DFT results

We ran rev-vdW-DF2 on cyclo[CH(CH3)CH2CH2CH2CH2] adsorbed on Ir(100) and found that its shortest adsorbate-to-substrate H–Ir bond distance is 1.98 Å, its longest intra-adsorbate C-C bond length is 1.55 Å and its C–H bond length in the adsorbate is 1.16 Å.

We ran rev-vdW-DF2 on adsorbed H atom on the Si-terminated (011) surface of IrSi (cell axes b < a < c) carrying 5.7 preadsorbed F per nm² (periodic surface cell of 1.57 square nanometres) (remark: the surface itself rearranges; an adsorbed state may be short-lived; the layer has a lower arrangement that the search missed) and found that its shortest adsorbate-to-substrate H–Ir bond distance is 1.59 Å.